When P6/mmm NbB2(10-11) on Ia-3 Lu2O3(110) is calculated with r2SCAN+rVV10 (remark: this method failed a lab check: work of separation), the work of separation is 1.35 J m-2.
When Sb(01-15) [R-3m] grown on Fe3Si(100) [Fm-3m] is calculated with r2SCAN+rVV10, the work of separation is 2.19 J m-2, the minimum atom–atom distance between film and substrate is 2.53 Å and the contact potential difference Φ(film) − Φ(substrate) is -0.115 eV.
When the interface of InAs with Al0.25Ga0.75As0.0625Sb0.9375 on InAs(001) is calculated with HSE06+SOC, the conduction band step from the first layer to the second layer is 1.03 eV, the valence band step from the second layer to the first layer is -0.469 eV, the computed Eg(first layer) is 0.300 eV and the computed Eg(second layer) is 0.861 eV.
When Pmmn Ag3Sn(001) on P63/mmc Hf(10-11) is calculated with r2SCAN+rVV10, the work of separation is 2.95 J m-2, the minimum atom–atom distance between film and substrate is 2.90 Å and the contact potential difference Φ(film) − Φ(substrate) is 0.493 eV.
When the KSmS2(10-14) [R-3m]/MoSe2(0001) [P6_3/mmc] interface is calculated with r2SCAN+rVV10 with HSE06 band edges (remark: 4f levels left out), the valence band step from the substrate to the film is -0.0749 eV and the conduction band step from the substrate to the film is 1.61 eV.
We ran r2SCAN+rVV10 with HSE06 band edges on F-43m BP(110) on Fd-3m Si(110) and found that its valence band step from the substrate to the film is 0.0854 eV and its conduction band step from the substrate to the film is 0.920 eV.
We ran r2SCAN+rVV10 with HSE06 band edges on YB2(10-11) [P6/mmm]/LaYO3(100) [Pnma] (remark: this method failed a lab check: a barrier's change between two metals on one substrate) and found that its φBn is 1.87 eV and its φBp is 4.49 eV.
We ran r2SCAN+rVV10 on P-6m2 WC(10-10) on I4/mcm SrS2(112) (remark: this method failed a lab check: work of separation) and found that its work of separation is 1.43 J m-2.